At the HSE level, the (100) surface of Cd2HgSe2Te (space group Imm2) (11.0 Å film) shows an ionization potential of 5.69 eV. At the HSE level, a neutral oxygen interstitial in Cd1 Ga4 O7 (space group C2/c) (24-atom cell) shows a calculated widest gap near the Fermi level of 3.697 eV and a calculated gap between filled and empty levels of 3.697 eV.